Computed values

crystal	space group	case	theory	remark	substitution energy [eV]
Sc3AuIn2	P4/mmm, tetragonal	Sn_In, site fraction 1/8	WC	doubtful: it includes the strain energy of another functional's geometry	-0.32
Cu3SbS4	Pmn21, orthorhombic	In_Cu (site 2 of 2), site fraction 1/12	PET-MAD-S 1.6 (machine-learned potential)	-	-0.18
Ti2Rh	I4/mmm, tetragonal	Ta_Rh, site fraction 1/9	SevenNet-l3i5 (machine-learned potential)	-	2.57
galena (PbS)	Fm-3m	Ni substituting for Pb, 1 in 16	BLYP	doubtful: it includes the strain energy of another functional's geometry	1.81